DFT results

DFT-r2SCAN predicts that the (001) surface plane of ordered Cs$_{1.5}$Li$_{0.5}$AgBi [C2/m, monoclinic] has an ionization energy of 2.56 eV.
DFT-r2SCAN gives the (001) surface of GeP2 [Pnma] an ionization energy of 5.75 eV.
DFT-r2SCAN gives the (010) surface plane of indium orthovanadate [P$\bar{1}$, triclinic] an ionization energy of 7.50 eV.
r2SCAN+rVV10 predicts that the (10-12) surface of BaSn2S2 [P-3m1] has an ionization energy of 4.17 eV.
DFT-r2SCAN predicts that the (011) surface plane of pseudobrookite-type Ga$_{2}$O$_{5}$Ti has an ionization energy of 7.09 eV.
DFT-r2SCAN gives the (010) surface of Li6Mn2ON2S [Pc] an ionization energy of 2.49 eV.
DFT-r2SCAN gives the (11$\bar{2}$4) surface plane of CuKTe [P6$_{3}$/mmc, hexagonal] an ionization energy of 3.65 eV.
DFT-r2SCAN predicts that the (001) surface of La4SbO4I [C2/m] has an ionization energy of 2.98 eV.
DFT-r2SCAN gives the (0001) surface plane of F$_{12}$InMo$_{3}$ [R$\bar{3}$, rhombohedral] an ionization energy of 5.46 eV.
DFT-r2SCAN predicts that the (01$\bar{1}$8) surface plane of CaMgN$_{4}$Zr$_{2}$ [R$\bar{3}$m, rhombohedral] has an ionization energy of 3.81 eV.
DFT-r2SCAN gives the (10$\bar{1}$4) surface plane of calcite-type barium carbonate an ionization energy of 4.86 eV.
r2SCAN+D4 predicts that the (101) surface plane of cyclododecasulfur (elemental sulfur) has an ionization energy of 6.17 eV.
DFT-r2SCAN gives the (120) surface plane of aluminum(III) oxide [Pna2$_{1}$, orthorhombic] an ionization energy of 6.91 eV.
r2SCAN+rVV10 gives the (001) surface plane of Br$_{2}$Cl$_{4}$Mo$_{2}$O [P$\bar{1}$, triclinic] an ionization energy of 6.81 eV.
DFT-r2SCAN predicts that the (201) surface plane of ζ-divanadium pentoxide has an ionization energy of 8.66 eV.
DFT-r2SCAN gives the (110) surface plane of CuS$_{4}$YZr [Imma, orthorhombic] an ionization energy of 5.31 eV.